Computed values

At the r2SCAN level, damiaoite (In2Pt) (remark: not checked against measurements) shows a Drude plasma frequency squared, (ħω_p,D)² of 63.4 eV².